Formula; Space group; Case; Theory; Remark; Result
Mo2WTa3; P4/mmm, tetragonal; -; SevenNet-0 (machine-learned potential); -; "elastic constant C44 38.90 GPa; Poisson's ratio (Hill average) 0.417; longitudinal speed of sound in a polycrystal 4.438 km/s; transverse speed of sound in a polycrystal 1.674 km/s; elastic Debye temperature 219.9 K"
B5PAs2Sb2; Imm2; (010) surface, 6.9 Å film; r2SCAN; -; ionization potential 4.9 eV
AlRhIrMg; F-43m, cubic; (110) face, 4.3 Å film; HSE12s; -; density of states within about 0.2 eV of the Fermi level 0.461 states/eV per atom
Zn2Ag3CuSr4; Cm, monoclinic; -; LDA; -; "density of states within about 0.4 eV of the Fermi level 0.572 states/eV per atom; energy of mixing from Sr2Cu2Zn and Sr2Ag2Zn in the Immm structure 5.642 meV/atom"
Cr2As; P4/nmm; (001) surface, 6.2 Å film; LDA; -; "density of states within about 0.2 eV of the Fermi level 0.908 states/eV per atom; spin polarisation near the Fermi level 55.49 %; largest spin moment on one atom 1.413 μB"
ZnLaSi; F222, orthorhombic; -; PBEsol; -; volume 22 Å³/atom
MoTa3C2; P3m1, trigonal; neutral missing tantalum atom (site 1 of 3), 24-atom cell; r2SCAN; -; density of states within about 0.4 eV of the Fermi level 0.372 states/eV per atom
orthorhombic SiP2; Pnma; sheet, 2 layers; rVV10; -; electron effective mass 0.25 m_e
beta-MoGe2; I4/mmm; -; r2SCAN+rVV10; doubtful: the average over energy may be far from the value at the Fermi level itself, and can even change the other way; density of states within about 0.4 eV of the Fermi level 0.198 states/eV per atom
NiMn5S8; I-4m2, tetragonal; zinc-on-manganese substitution (4-fold site), 1 in 10; PBEsol; -; "lattice constant a 6.727 Å; lattice constant c 9.505 Å; mean distance from the doped site to its 4 nearest neighbours 2.251 Å; change in volume per atom 0.891 %"
In3Sr2; C2/m, monoclinic; mercury-on-indium substitution (site 1 of 3), 1 in 18; SevenNet-0 (machine-learned potential); -; substitution energy -0.1 eV
Sn5Ag3Ba2; C222, orthorhombic; -; WC; -; density of states within about 0.4 eV of the Fermi level 0.375 states/eV per atom
Au3AgPd20; I4/mmm, tetragonal; -; HSE03; -; calculated band gap 0.0 eV
GaInB2As4; P1, triclinic; (010) face, 3.7 Å film; PBEsol; -; ionization potential 5.2 eV
Bi2FeO6; P42/mnm, tetragonal; antimony-on-bismuth substitution, 1 in 8; PBEsol; -; "density of states within about 0.4 eV of the Fermi level 0.371 states/eV per atom; spin polarisation near the Fermi level -4.97 %; net spin moment of the cell 9.281 μB; largest spin moment on one atom 2.447 μB"
NiPdGe; P4/nmm, tetragonal; arsenic-on-palladium substitution, 1 in 8; optB88-vdW; -; density of states within about 0.4 eV of the Fermi level 0.355 states/eV per atom
SrCuMnTe3; P21/m; (010) surface, 8.3 Å film; r2SCAN; -; calculated band gap 0.0 eV
Fe2V3; P4/mmm, tetragonal; -; PBEsol; -; formation energy -0.2 eV/atom
Cr2YbSi2; I4/mmm, tetragonal; (100) face, 5.6 Å film; PBEsol+SOC; doubtful; surface energy 1.9 J/m2
Bi2Ba5O2; P4/mmm, tetragonal; neutral missing bismuth atom (8-fold site), 36-atom cell; r2SCAN; -; "mean outward shift of the defect site's first shell of neighbours -0.006 Å; largest shift of a host atom 0.039 Å"
AgInSeTe; R3m; -; HSE06; -; density of states within about 0.4 eV of the Fermi level 0.177 states/eV per atom
In2PAs; Pmn21, orthorhombic; (110) face, 8.2 Å film; rev-vdW-DF2; -; calculated band gap 0.8 eV
Ni2Au3CuSn6; P-31m; -; r2SCAN; -; density of states within about 0.4 eV of the Fermi level 0.390 states/eV per atom
MnCa2I6; -; cobalt-on-manganese substitution in a sheet, 1 in 4; r2SCAN; -; electron affinity 5.0 eV